With r2SCAN, we obtain for B2 AlPd (space group #221) a net spin moment of 0.00 μB/atom.

Calculations on OsScB2 (space group #62) with r2SCAN yield a net spin moment of 0.00 μB/atom.

Calculations on Pd2Sr2Ge (space group #43) with r2SCAN yield a net spin moment of 0.00 μB/atom.

With PBEsol, we obtain for Rh4La3Ge4 (space group #71) a net spin moment of 0.00 μB/atom.

With PBE0, we obtain for ZrKF5 (space group #2) a net spin moment of 0.00 μB/atom.

With r2SCANh, we obtain for Zn2HgSe3 (space group #9) a net spin moment of 0.00 μB/atom.

With r2SCAN+rVV10, we obtain for Ru2CeGe2 (space group #139) a net spin moment of 0.19 μB/atom. Measurements on it find a saturation moment per atom of 0.38 μB (ThCr2Si2 type, spontaneous moment, approximate).

Calculations on CaAuIn2 (space group Cmcm) with optB86b-vdW yield a net spin moment of 0.00 μB/atom.

Calculations on GaBr (space group #63) with r2SCAN+rVV10 yield a net spin moment of 0.00 μB/atom.

Calculations on Nb6Mg3O11 (space group #164) with r2SCAN+rVV10 yield a net spin moment of 0.00 μB/atom.

With r2SCAN, we obtain for Ta3In2S6 (space group #155) a net spin moment of 0.00 μB/atom.

With r2SCAN+rVV10, we obtain for RhGeAs (space group #14) a net spin moment of 0.00 μB/atom.

With r2SCAN+rVV10, we obtain for LiBiSnTe3 (space group P3m1) a net spin moment of 0.00 μB/atom.

Calculations on PdSeO4 (space group #15) with r2SCAN+U yield a net spin moment of 0.00 μB/atom.

Calculations on Cu2TcBr6 (space group P21/c) with r2SCAN yield a net spin moment of 0.00 μB/atom.

Calculations on MgSnP2 (space group I-42d) with r2SCAN+rVV10 yield a net spin moment of 0.00 μB/atom.

With HSEsol, we obtain for Mg5Te4Se (space group #119) a net spin moment of 0.00 μB/atom.

With r2SCAN+rVV10, we obtain for Cu2ZnSnTe3Se (space group Cm) a net spin moment of 0.00 μB/atom.

With r2SCAN+rVV10, we obtain for Cs2Mg2Te3 (space group C2/m) a net spin moment of 0.00 μB/atom.

With r2SCANh, we obtain for tetragonal CsN3 a net spin moment of 0.00 μB/atom.

Calculations on Bi2(SO4)3 (space group C2/c) with HSE06 yield a net spin moment of 0.00 μB/atom.

Calculations on Y3VO6 (space group R-3) with r2SCAN (remark: the magnetic order is undecided) yield a net spin moment of 0.20 μB/atom.

Calculations on MnLaSbO6 (space group #149) with r2SCAN (remark: the magnetic order is undecided) yield a net spin moment of 0.33 μB/atom.

With r2SCAN, we obtain for Mg2ZnSe2S (space group Cc) a net spin moment of 0.00 μB/atom.

Calculations on Ti2VPd (space group P4/mmm) with PBEsol yield a net spin moment of 0.00 μB/atom.

Calculations on MnBr4 (space group C2/c) with r2SCAN+U+rVV10 yield a net spin moment of 0.60 μB/atom.

Calculations on CuNbGe (space group #62) with r2SCAN yield a net spin moment of 0.00 μB/atom.

Calculations on Er3CSe2 (space group #164) with r2SCAN (remark: 4f moments left out) yield a net spin moment of 0.00 μB/atom.

Calculations on HgY5Te4 (space group #87) with r2SCAN+rVV10 yield a net spin moment of 0.00 μB/atom.

With HSE06, we obtain for YAg3Se3 (space group P-31m) a net spin moment of 0.00 μB/atom.

With PBEsol, we obtain for TlHgAc (space group #186) a net spin moment of 0.00 μB/atom.

Calculations on Sr3IrN3 (space group P63/m) with r2SCAN yield a net spin moment of 0.13 μB/atom.